Calculated properties

- H-saturated diamond(110), neutral As atom on C's site, 1.07 nm² cell: r2SCAN+rVV10 (remark: a carrier lies partly on the slab's underside; includes a rearrangement of the surface) average arsenic–host bond length in the first atomic layer of the surface 1.93 Å